Computed values

At the LDA (VWN) level, Sn at the Fe position (Sn_Fe) in L12 Fe₃Ge (16.7% Sn-doped) shows a density of states within about 0.4 eV of the Fermi level of 0.906 states/eV per atom, a spin polarisation near the Fermi level of 8.83 %, a net spin moment of the cell of 3.877 μB and a largest spin moment on one atom of 2.514 μB.